Calculated properties

Calculations on Fe2P2U (I4/mmm) (spin-paired calculation) with r2SCAN yield a ΔHf of -0.65 eV per atom.

With r²SCAN+U, we obtain for Cl3NaV (Cmcm) a ΔHf of -1.69 eV per atom.

With r2SCAN, we obtain for AgLi4O3 (P-4m2) a ΔHf of -1.51 eV per atom.

With r2SCAN, we obtain for AsLa2PPt2 (P-3m1) a ΔHf of -1.50 eV per atom.

Calculations on AgCa2Rh (Fm-3m) with r2SCAN yield a ΔHf of -0.30 eV per atom.

Calculations on K2Si2O5 (Aea2) with r2SCAN yield a ΔHf of -2.71 eV per atom. In experiments on K2Si2O5 (phase not stated), the formation enthalpy is -574.7 kcal/mol (single crystal, 298 K).

Calculations on NaSbF6 (R-3) with HSE06 yield a ΔHf of -2.62 eV per atom. When NaSbF6 (Fm-3m) is measured, the formation enthalpy is -2060 kJ/mol (298 K).

Calculations on AgBaYTe3 (Cmcm) with r2SCAN yield a ΔHf of -1.49 eV per atom.

Calculations on AsSc2Se (P4/mmm) with r2SCAN yield a ΔHf of -1.75 eV per atom.

Calculations on Ba8Rh7 (Pm-3m) with r2SCAN yield a ΔHf of 0.03 eV per atom.

Calculations on Bi2Se3 (C2/m) with HSE06+D3 yield a ΔHf of -0.36 eV per atom. Experiment gives Bi2Se3 (R-3m) a formation enthalpy of -139.95 kJ/mol.

Calculations on ordered Cs0.5Li0.5F (C2/c) with r2SCAN yield a ΔHf of -3.02 eV per atom.

With r²SCAN+rVV10, we obtain for Cl6CsTa (F-43m) a ΔHf of -1.89 eV per atom. As measured, Cl6CsTa (phase not stated) has a formation enthalpy of -1410 kJ/mol, or -1.8267 eV/atom (single crystal, 298 K).

With r2SCAN, we obtain for F6Hg3Sn (R-3) a ΔHf of -1.91 eV per atom.

With r2SCAN, we obtain for Li2N2Ti (P-3m1) a ΔHf of -1.23 eV per atom.

With r²SCAN+U, we obtain for As2BMoO9 (P4cc) a ΔHf of -1.80 eV per atom.